Computed values

DFT (r2SCAN) run on Pt4AuCu (P4/mmm), (110) surface, 9.8 Å film finished: near-Fermi-level density of states (DOS, window half-width ≈ 0.2 eV) = 1.125 states/eV per atom
DFT (PBEsol) run on HfCu2Al(10-10) surface (P63/mmc), film 3.6 angstroms in thickness finished: near-Fermi-level density of states (DOS, window half-width ≈ 0.2 eV) = 0.870 states/eV per atom
EV93 run on W2CoPt(100) surface (I4/mmm), film 7.5 angstroms in thickness finished: near-Fermi-level density of states (DOS, window half-width ≈ 0.2 eV) = 0.911 states/eV per atom
DFT-LDA run on Zr4N3(100) surface (I4/mmm), film 9.1 angstroms in thickness finished: near-Fermi-level density of states (DOS, window half-width ≈ 0.2 eV) = 0.563 states/eV per atom
DFT-LDA run on Y4Ru2Ag, (0001) thin film, ~8 Å thick, indexed on the ordered crystal's axes, outermost Y replaced by La finished: near-Fermi-level density of states (DOS, window half-width ≈ 0.2 eV) = 0.549 states/eV per atom
DFT (r2SCAN) run on EuNiGe3(100) surface (I4mm), film 4.3 angstroms in thickness (remark: doubtful) finished: near-Fermi-level density of states (DOS, window half-width ≈ 0.2 eV) = 0.968 states/eV per atom
AM05 run on L12 PtCu3(111) surface, film 8.5 angstroms in thickness (remark: doubtful) finished: near-Fermi-level density of states (DOS, window half-width ≈ 0.2 eV) = 0.357 states/eV per atom
r2SCAN+rVV10 run on Sr2RuGa3(10-10) surface (P63/mmc), film 5.0 angstroms in thickness finished: near-Fermi-level density of states (DOS, window half-width ≈ 0.2 eV) = 0.714 states/eV per atom